Calculated properties

| crystal | symmetry | method | electronic DOS in a window of about ±0.2 eV centered on the Fermi energy [states/eV per atom] |
|---|---|---|---|
| C₃Si₅ | Cm, #8 | LDA | 0.163 |